[HSE06-D3(BJ) on r2SCAN+rVV10 geometries] bilayer of PtSSe (S-Pt-Se from the bottom) in AbC AcB stacking, stacking listed bottom to top, anions in uppercase (remark: not checked against measurements): electrostatic potential step (vacuum above minus below) = 1480.2 mV
[HSE06-D3(BJ) on r2SCAN+rVV10 geometries] a bilayer of boron phosphide on MoSSe (S-Mo-Se from the bottom) midway between AbA Ba and AbA Cb stacking, sites lettered from the bottom, anions in capitals, strained to a common lattice (remark: not checked against measurements): electrostatic potential step (vacuum above minus below) = 897.9 mV